First-principles data

PdCu5Zn6 (Cmmm), neutral C interstitial, 36-atom cell by r²SCAN → maximum host-atom displacement 0.285 Å
CsRbOsO4 (No. 82), Ba_Rb, 1 in every 4 substituted by CAM-B3LYP → theoretical widest DOS gap near the Fermi level E_F 3.413 eV, theoretical energy of the lowest unoccupied state relative to the highest occupied state 1.607 eV, total magnetic moment per cell 1 μ_B, highest spin magnetic moment among all atomic sites 0.120 μ_B
BaCo2P2O8 (P-3) by PBEsol+DMFT → maximum dynamically screened moment of a d shell in the paramagnetic state 2.875 μ_B, maximum short-time (τ = 0) d-shell moment 2.896 μ_B
ordered BiAsSe2Te0.25S0.75 (No. 6) by MACE-MPA-0+D3(BJ) (machine-learned potential) → bulk modulus B 21 GPa
ScHfIrRh (No. 216), Hf_Rh^0, 32-atom host supercell, chemical potentials taken from the elemental phases by PET-OMat-S (machine-learned potential) → formation enthalpy 2.74 eV
NaRuBi2O6 (No. 146), Ru_Bi^0 (site 1 of 2), 30-atom host supercell, chemical potentials taken from the elemental phases by PBEsol → formation enthalpy 1.62 eV
CrAsSe (No. 29), V_Se^0, 24-atom supercell by MS0 → theoretical widest DOS gap near the Fermi level E_F 0.337 eV, theoretical energy of the lowest unoccupied state relative to the highest occupied state 0.337 eV
Zr4NbN5 (No. 166), C_i^0, 30-atom host supercell, chemical potentials taken from the elemental phases by mBEEF (remark: doubtful: it includes the strain energy of another functional's geometry) → formation enthalpy 3.66 eV
Sr2Au3Ga (No. 25), V_Au^0 (next to 3 Au), 24-atom supercell by r²SCAN → average DOS within approximately ±0.4 eV of the Fermi level 0.495 states/eV per atom
ordered Ca2Pt4Al2.5Ga0.5Si (No. 5), close dopant pair by r²SCAN+D3(BJ)-ATM → average DOS within approximately ±0.4 eV of the Fermi level 0.435 states/eV per atom, pair interaction energy (negative = attractive) 0.002 eV
Si3Ge5O16 (P1) by mBEEF → theoretical E_g 4.63 eV
EuPd3, (111) surface slab, with a thickness of about 7 Å by HSE03 → theoretical E_g 0.00 eV